First-principles data

formula  space group  system  method  remark  result
ordered TaAs0.5P0.5  Imm2  tantalum-site hafnium (next to 2 As and 4 P), 5.56% Hf doping  r²SCAN  -  density of states within about 0.4 eV of the Fermi level 0.191 states/eV per atom
Si3C2Ge  I-4m2  -  r²SCAN  -  density of states within about 0.4 eV of the Fermi level 0.182 states/eV per atom
Pt3Zn3Sn2  Pmm2  Al substituting for Zn (site 1 of 2), 8.33% Al  r²SCAN  -  density of states within about 0.4 eV of the Fermi level 0.290 states/eV per atom
CoRh2CuAl8  Cmmm  -  SCAN  -  density of states within about 0.4 eV of the Fermi level 0.383 states/eV per atom
ZnNi3O4  Pm-3m  -  GGA-PBEsol  not the ground state  density of states within about 0.4 eV of the Fermi level 0.682 states/eV per atom; spin polarisation near the Fermi level -22.76 %; largest spin moment on one atom 0.924 μB; energy of mixing from NiO and ZnO in the Fm-3m structure 14.68 meV/atom; highest zone-centre vibration of the computed cell 468.6 cm⁻¹
Sc6CdIn  P-6m2  -  GGA-PBE  doubtful: the average over energy may be far from the value at the Fermi level itself, and can even change the other way  density of states within about 0.4 eV of the Fermi level 1.339 states/eV per atom
Hf3As2  C2/m  -  LDA  -  density of states within about 0.4 eV of the Fermi level 0.573 states/eV per atom
EuB6  Pm-3m  -  r²SCAN  -  density of states within about 0.4 eV of the Fermi level 0.713 states/eV per atom; spin polarisation near the Fermi level 93.97 %; largest spin moment on one atom 6.431 μB
Ga4P3N  P-43m  nitrogen-site silicon, 1/4 substitution  GGA-PBE  doubtful  density of states within about 0.4 eV of the Fermi level 0.137 states/eV per atom
MnZn  Pm-3m  zinc-site gallium, 25% Ga doping  r²SCAN  -  density of states within about 0.4 eV of the Fermi level 0.499 states/eV per atom; spin polarisation near the Fermi level -14.06 %; net spin moment of the cell 12.72 μB; largest spin moment on one atom 3.225 μB
NbW2MoS8  P3m1  neutral sulfur vacancy (site 3 of 8), periodic cell with 36 atoms  PBE+D3(BJ)  doubtful  density of states within about 0.4 eV of the Fermi level 0.210 states/eV per atom
Ti7NbN8  C2/m  neutral nitrogen vacancy (site 3 of 4), periodic cell with 32 atoms  GGA-PBEsol  -  density of states within about 0.4 eV of the Fermi level 0.416 states/eV per atom
CoAl2  P-3m1  aluminum-site gallium, 5.56% Ga doping  GGA-PBEsol  -  density of states within about 0.4 eV of the Fermi level 0.646 states/eV per atom; spin polarisation near the Fermi level -11.62 %; net spin moment of the cell 3.551 μB; largest spin moment on one atom 0.469 μB
Ga4N2PAs  P3m1  neutral gallium vacancy (next to 3 N), periodic cell with 32 atoms  GGA-PBEsol  -  density of states within about 0.4 eV of the Fermi level 0.226 states/eV per atom
NbS2  -  2D form  GFN1-xTB (tight binding)  -  density of states within about 0.4 eV of the Fermi level 0.903 states/eV per atom
HfTi7Si8  Pm  neutral Si vacancy (site 8 of 8), 32-atom cell  GGA-PBE  -  density of states within about 0.4 eV of the Fermi level 0.544 states/eV per atom
BaTaAu4Al4  P4mm  -  vdW-DF-C09  -  density of states within about 0.4 eV of the Fermi level 0.492 states/eV per atom
YNi5  P6/mmm  -  GGA-PBEsol  -  density of states within about 0.4 eV of the Fermi level 1.092 states/eV per atom; spin polarisation near the Fermi level -25.93 %; largest spin moment on one atom 0.346 μB
WSiC2  P63mc  neutral silicon vacancy, periodic cell with 32 atoms  GGA-PBEsol  -  density of states within about 0.4 eV of the Fermi level 0.374 states/eV per atom
ScVS2Se2  P3m1  sulfur-site arsenic (next to 3 V), 1/8 substitution  rev-vdW-DF2  -  density of states within about 0.4 eV of the Fermi level 0.527 states/eV per atom
ZrTaMo2Si8  C222  -  GGA-PBE  -  density of states within about 0.4 eV of the Fermi level 0.360 states/eV per atom
Ta2NbN3  P-6m2  nitrogen-site sulfur (next to 3 Nb and 3 Ta), 1/12 substitution  r²SCAN  -  density of states within about 0.4 eV of the Fermi level 0.101 states/eV per atom
CaF2-type CoSi2  -  silicon-site antimony, 1/16 substitution  GGA-PBEsol  -  density of states within about 0.4 eV of the Fermi level 0.320 states/eV per atom
TiMoSe4  P-6m2  neutral molybdenum vacancy, periodic cell with 24 atoms  PBE+D3(BJ)  -  density of states within about 0.4 eV of the Fermi level 0.597 states/eV per atom
ordered SbSn0.75Ge1.25  P2  -  r²SCAN  -  density of states within about 0.4 eV of the Fermi level 0.421 states/eV per atom
Cu2AlInF8  Immm  -  r²SCAN  doubtful  density of states within about 0.4 eV of the Fermi level 0.175 states/eV per atom
FeCoNi  P3m1  -  GGA-PBEsol  -  density of states within about 0.4 eV of the Fermi level 1.259 states/eV per atom; spin polarisation near the Fermi level -44.33 %; largest spin moment on one atom 2.303 μB
TaHfSe4  P-6m2  selenium-site iodine (next to 3 Hf), 1/16 substitution  GGA-PBE  -  density of states within about 0.4 eV of the Fermi level 0.539 states/eV per atom
GeSb2Te4  R-3m  -  GGA-PBEsol  -  density of states within about 0.4 eV of the Fermi level 0.435 states/eV per atom
Hf2Zr3TiN6  P3m1  neutral Ti vacancy, 48-atom cell  GGA-PBEsol  -  density of states within about 0.4 eV of the Fermi level 0.295 states/eV per atom
HfZr2N3  P2/m  neutral N interstitial, 24-atom cell  LDA  -  density of states within about 0.4 eV of the Fermi level 0.268 states/eV per atom
Ag5CuSn2  Pmm2  tin-site germanium (site 1 of 2), 12.5% Ge doping  GGA-PBE  doubtful  density of states within about 0.4 eV of the Fermi level 0.286 states/eV per atom